BiRh2PS2 [P2_1] was studied in HSE06, where its mean distance from Bi to its 4 nearest neighbours equals 2.581 Å and its mean distance from P to its 4 nearest neighbours equals 2.345 Å.

Bi3Zn2Ti2La4AsO4 [Fmm2] was studied in r²SCAN, where its mean distance from Bi to its 4 nearest neighbours equals 2.811 Å.